* O interstitial in 1:4:1 (In:Ga:Zn) amorphous In-Ga-Zn oxide, O_a–O_b peroxo species when q = 0, r(O_a–Ga) = 1.92, 1.95 Å, r(O_b–Ga) = 2.03 Å, r(O_b–Zn) = 2.06 Å: HSE06 (relaxed in HSE06) (remark: a learned potential made the glass; not checked against measurements, and a related check on crystals missed; one site in one model) transition level below conduction band (0/-1) 0.70 eV, transition level below conduction band (-1/-2) 1.32 eV, transition level above valence band (0/-2) 2.06 eV, transition level above valence band (0/-1) 2.37 eV, transition level above valence band (-1/-2) 1.75 eV